Computed values

HSE06+D3(BJ) gives InBi4Se7 (P-3m1) (+2% biaxial strain in the (0001) plane, other dimensions held) a calculated bandgap of 0.00 eV.
LDA predicts that Zr2VSi2 (P4/mbm) has a calculated bandgap of 0.00 eV.
PBEsol gives SrCaO2 (P-3m1) (P-3m1 order with 12% unlike pairs) a calculated bandgap of 2.96 eV.
HSE12s gives Zr2TiPd2Ni2As4 (Pm) (+3% biaxial strain in the (001) plane) a calculated bandgap of 0.00 eV.